Calculated properties

At the MS-PBEl level, Au$_{2}$CrO$_{2}$ in P$\bar{3}$m1 (+0.5% equibiaxial strain in (0001)) shows a calculated band gap of 0.0 eV.
At the HISS level, Cd2GeSiP4 in I-4 (at 3 GPa) shows a calculated band gap of 2.3 eV.
At the SCAN0 level, Ba$_{2}$H$_{2}$O$_{2}$ClBr in P3m1 shows a calculated band gap of 6.9 eV.
According to DFT (r2SCAN), Cu$_{2}$HgPbTe$_{4}$ in I$\bar{4}$2m has a calculated band gap of 0.0 eV.
According to B1WC, Rb2CsRhF6 in Fm-3m has a calculated band gap of 4.3 eV.
At the DFT (r2SCAN) level, Lu$_{2}$CrO$_{6}$ in I$\bar{4}$2m shows a calculated band gap of 2.4 eV.
At the HISS+SOC level, Ba$_{2}$AlIn$_{3}$O$_{8}$ in P3 shows a calculated band gap of 3.9 eV.
According to SCAN0, AgInGa$_{4}$S$_{4}$Se$_{4}$ in P$\bar{4}$2m ([110]–[001] shear strain: +0.75%) has a calculated band gap of 2.2 eV.
At the DD-PBE0 level, RbBiSTe in R3m shows a calculated band gap of 2.0 eV.
At the HSEsol level, Ta$_{5}$Fe in P4/mmm (+2.4% biaxial (100) strain at constant perpendicular cell length) shows a calculated band gap of 0.0 eV.
At the hybrid DFT (HSE06) level, NaHTe in C2 shows a calculated band gap of 3.3 eV.
According to hybrid DFT (HSE06), HfSn2O6 in P-31m (-1.2% uniaxial strain along [0001]) has a calculated band gap of 4.8 eV.
At the hybrid DFT (HSE06) level, PNO in Cc (+3% biaxial (001) strain at constant perpendicular cell length) shows a calculated band gap of 6.6 eV.
According to hybrid DFT (HSE06), CdHg$_{3}$F$_{8}$ in Pm has a calculated band gap of 3.1 eV.
At the hybrid DFT (HSE06) level, PbSnZn$_{2}$Te$_{4}$ in I$\bar{4}$ shows a calculated band gap of 0.9 eV.
According to HSE12, LiInAs in P-3m1 has a calculated band gap of 0.7 eV.
According to DD-r2SCANH, BeMgCd2Te4 in P-42m (+1.6% biaxial strain in the (001) plane) has a calculated band gap of 2.7 eV.
According to DFT (r2SCAN), KLi2LaP2 in P-3m1 has a calculated band gap of 1.4 eV.
At the hybrid DFT (HSE06) level, PdSi2 in I4/mcm shows a calculated band gap of 0.0 eV.
At the hybrid DFT (HSE06) level, KYIn2I5Cl in P1 shows a calculated band gap of 3.5 eV.
According to WC, CaCdZn$_{2}$S$_{4}$ in Amm2 has a calculated band gap of 1.6 eV.
At the DSH level, Ba$_{2}$HgO$_{2}$Br$_{2}$ in C2/m (+1.2% axial strain in the [001] direction) shows a calculated band gap of 6.2 eV.
According to hybrid DFT (HSE06), Nb$_{3}$Ru in Fm$\bar{3}$m (under an applied pressure of 15 GPa) has a calculated band gap of 0.0 eV.
According to hybrid DFT (HSE06), Ta$_{2}$V$_{3}$Mn in R$\bar{3}$m (constrained to the Zr$_{2}$V$_{3}$Mn lattice) has a calculated band gap of 0.0 eV.